Al2 Ga1 N3 [P3m1, No. 156] | LAK | enthalpy of formation -1.28 eV/atom